Compound	Case	Method	Remark	RMS field spread σB of the whole In, Ga and H EPR hyperfine pattern about its center of gravity [mT]	Standard deviation σ of the entire In, Ga and H hyperfine pattern in ESR after removing the nucleus with the largest contribution [mT]	PR_spin (fraction of cell, ≈170 atoms)
low-density non-crystalline InGaZnO₄ (mass density 4.75 g/cm³)	O vacancy (charge +1; the missing O was bonded to 2 In and 1 Zn; nearest metals In at 2.1 Å, Zn at 2.4 Å, Zn at 2.8 Å, Zn at 3.7 Å and Ga at 4.0 Å)	r²SCAN	not checked against measurements; a learned potential made the glass; this form is never the stable one in HSE06	712.4	5.4	0.019